Computed values

Task: estimate the N12 result for BaCaMn₂O₅ (P4/mmm, tetragonal) (remark: not the ground state).
Answer: magnetization M 0.8 μB per atom